First-principles data

We ran HSE06 ΔSCF on r2SCAN+rVV10 geometries on a C atom (bonded to 2 C and N) of intact adsorbed aniline on hydroxyl-terminated alpha-Al2O3(1-102) with 4.1 terminal and 4.1 bridging OH groups per square nanometer (coverage 0.82 per nm²) (remark: not checked against measurements) and found that its core-level C 1s binding-energy shift (relative to C bonded to N and 2 C in gaseous aniline) is -0.45 eV. We ran r2SCAN ΔSCF on r2SCAN+rVV10 geometries on a C atom (bonded to O and 2 C; one of 2 alike) of intact adsorbed acetylacetone (enol) on dried a-SiO2 with strained, exposed Si atoms and 1.4 free OH groups per nm² (coverage 0.69 per nm²) (remark: not checked against measurements; one small patch, and a learned potential made the glass; the surface is metastable, as it has a lower form; at best metastable, as a reacted form is lower; less sure, as electrons probably drifted into a level that the hole pulls down) and found that its core-level C 1s binding-energy shift (relative to C bonded to O and 2 C in gaseous Hacac, C-O 1.25 Å, C-C 1.43 to 1.50 Å) is 0.96 eV and its final-state (screening) part of the C 1s shift (relative to C bonded to O and 2 C in gaseous Hacac, C-O 1.25 Å, C-C 1.43 to 1.50 Å) is -1.02 eV.